Simulation summary

r2SCAN gives GaInBa2O5 in Cm, monoclinic (-0.5% equibiaxial strain in (001)) a V/N of 16 Å³ per atom.